[EAM (force field)] TiW5AlCu (Pmm2): energy of mixing from TiW5Al2 and TiW5Cu2 in the P-4m2 structure = -0.294 meV/atom
[BEEF-vdW] Ti2W10AlCu3 (Fmm2, No. 42) (remark: doubtful: it includes the strain energy of another functional's geometry): energy of mixing from TiW5Al2 and TiW5Cu2 in the P-4m2 structure = 11.03 meV/atom